In2AlCu2Ni2 in #38 was studied in HSE06 (remark: doubtful: it includes the strain energy of another functional's geometry), where its enthalpy of mixing ΔH_mix from the I4mm end members Ni2Cu2Al3 and Ni2Cu2In3 equals 43.44 meV/atom.
Within r2SCAN+rVV10, ordered Ni2Cu2Al0.5In2.5 in #38 (remark: doubtful: it includes the strain energy of another functional's geometry) is found to have an enthalpy of mixing ΔH_mix from the I4mm end members Ni2Cu2Al3 and Ni2Cu2In3 of 22.79 meV/atom.